## Ir8Cu (space group I4/mmm, tetragonal), (100) surface, thickness t = 8.1 Å
HSE06 hybrid DFT results
remark: doubtful: it includes the strain energy of another functional's geometry
specific surface energy: 3.1 J/m2

## CrRu2 (space group P6_3/mmc, hexagonal)
PBEsol+DMFT results
calculated band-gap energy: 0.0 eV

## Ca5ZnIn4, thin (110)-oriented layer, around 8 angstroms thick, outermost indium swapped out for thallium
r2SCAN meta-GGA results
workfunction: 3.4 eV

## Sn5Ge5Si2 (space group P3m1), Al substituting for Ge (site 1 of 5), 1 in 15
r2SCAN+D3(BJ)-ATM results
remark: doubtful: it includes the strain energy of another functional's geometry
ΔE_sub: 0.3 eV

## LaNiO6At (space group P312, trigonal), point defect O_i^0, periodic cell with 27 atoms
r2SCAN meta-GGA results
calculated energy of the lowest unoccupied state relative to the highest occupied state: 0.051 eV

## PdNi5Se8 (space group I-4m2), neutral Se interstitial, 28-atom cell
HISS results
density of states N(E) averaged over approximately EF ± 0.4 eV: 0.353 states/eV per atom

## SrAlSiH, thin (11-20)-oriented layer, around 8 angstroms thick, outermost hydrogen swapped out for chlorine
DFT (PBEsol) results
vertical distance between the top and bottom atoms: 9.691 angstrom
distance from a substituent to the closest unsubstituted atom of the slab: 2.253 angstrom

## Y2S2Se (space group Immm), As substituting for S, 1 in 14
HSE06 hybrid DFT results
calculated energy of the lowest unoccupied state relative to the highest occupied state: 1.045 eV
total magnetization of the cell: 1 μ_B
maximum local spin moment: 0.515 μ_B

## CrPd6Sn (space group P4/mmm), neutral Pd-on-Cr antisite, 32-atom cell
r2SCAN meta-GGA results
average outward displacement of the defect's nearest neighbors: 0.023 angstrom
maximum host-atom displacement: 0.034 angstrom

## Ruddlesden–Popper NaPrTiO4
HSE06 hybrid DFT results
maximum local spin moment: 1.861 μ_B

## ordered Ba0.5Ca0.5Au5 (space group Pmmm, orthorhombic), point defect V_Au^0 (site 2 of 5), periodic cell with 24 atoms
r2SCAN meta-GGA results
average outward displacement of the defect's nearest neighbors: -0.021 angstrom
maximum host-atom displacement: 0.315 angstrom

## TaFePt2 (space group I4/mmm, tetragonal), (100) surface, thickness t = 7.7 Å
DFT (PBEsol) results
specific surface energy: 2.9 J/m2

## MgCd3Cu6Si2 (space group P3m1, trigonal)
TM results
remark: doubtful
density of states N(E) averaged over approximately EF ± 0.4 eV: 0.220 states/eV per atom

## Mg3WN4 (space group Pmn2_1, orthorhombic), point defect Ta_W, on 1 of 4 sublattice sites
optB86b-vdW+U results
calculated largest Eg near the Fermi energy: 3.532 eV
calculated energy of the lowest unoccupied state relative to the highest occupied state: 0.000 eV

## Ra2YOsO6 (space group Fm-3m, cubic)
r2SCAN+D3(BJ)-ATM results
remark: not the ground state
maximum local spin moment: 1.607 μ_B

## LaY3PtCu3 (space group Pmm2, orthorhombic)
DFT (PBEsol) results
B0: 76 GPa

## Sr3Mg2 (space group P4/mbm, tetragonal), point defect Ba_Sr (4-fold site), on 1 of 18 sublattice sites
r2SCAN meta-GGA results
remark: doubtful: the k-mesh, or the interpolation on it, may be too coarse
unit-cell parameter a: 9.229 angstrom
c: 5.048 angstrom
average nearest-neighbor distance at the 4-coordinate dopant site: 3.717 angstrom

## ordered Zr0.75Ti0.25Rh (space group P4/mmm, tetragonal), point defect Hf_Zr (12-fold site), on 1 of 12 sublattice sites
r2SCAN+SOC results
remark: doubtful: it includes the strain energy of another functional's geometry
ΔE_sub: -0.2 eV

## InGa4P4As (space group Cm, monoclinic), (010) surface, thickness t = 3.9 Å
PET-MAD-S 1.6 (machine-learned potential) results
specific surface energy: 0.6 J/m2

## VCo2Si3 (space group R3m)
r2SCAN meta-GGA results
density of states N(E) averaged over approximately EF ± 0.4 eV: 0.448 states/eV per atom

## CaYIrZn (space group C2, monoclinic)
HSEsol+SOC results
density of states N(E) averaged over approximately EF ± 0.4 eV: 0.513 states/eV per atom

## VPd4Ni3Ge4 (space group P-4m2, tetragonal), point defect Al_Ni (site 3 of 3), on 1 of 12 sublattice sites
r2SCAN meta-GGA results
remark: doubtful
total magnetization of the cell: 9.438 μ_B

## Pd2SnP (space group Pnma, orthorhombic), (100) surface, thickness t = 13.8 Å
MS-B86bl results
remark: doubtful: it includes the strain energy of another functional's geometry
specific surface energy: 0.9 J/m2

## PdNi7 (space group Fm-3m, cubic), point defect Ni_Pd^0, Ni-rich limit, 32-atom supercell
HSE06 hybrid DFT results
remark: doubtful: it includes the strain energy of another functional's geometry
ΔEf: -1.3 eV

## W2Rh9Ga (space group P4/mmm, tetragonal), point defect Ta_W, on 1 of 8 sublattice sites
GAM results
remark: doubtful: it includes the strain energy of another functional's geometry
ΔE_sub: -1.3 eV

## ordered Ta0.5Nb0.5As (space group Imm2, orthorhombic), point defect Ta_Nb^0, biaxially strained by -2.4% in the (001) plane (tetragonal {001}), cell of 36 atoms, relative to the elemental phases
SOGGA11 results
ΔEf: 0.3 eV

## AgSnSb (space group F-43m), (110) surface, 11.9 Å film
DFT-LDA results
workfunction: 4.6 eV

## Cu2InMnSe4 (space group I-42m)
DFT (PBEsol) results
unit-cell parameter a: 5.659 angstrom
c: 11.23 angstrom

## TaAs (tantalum monoarsenide) (space group I4_1md, tetragonal), point defect Pb_As, on 1 of 18 sublattice sites
DFT (PBEsol) results
ΔE_sub: 3.4 eV

## Mn2FeCo (space group Pmm2)
DFT (PBEsol) results
density of states N(E) averaged over approximately EF ± 0.4 eV: 1.194 states/eV per atom

## Pd5Ag (space group P4/mmm), (110) surface, 11.7 Å film
HSE06 hybrid DFT results
remark: doubtful
density of states N(E) averaged over approximately EF ± 0.2 eV: 0.842 states/eV per atom

## ScAlNb2O8 (space group Cm), Se substituting for O (site 5 of 8), 1 in 32
DD-r2SCANH results
calculated largest Eg near the Fermi energy: 3.677 eV
calculated energy of the lowest unoccupied state relative to the highest occupied state: 3.677 eV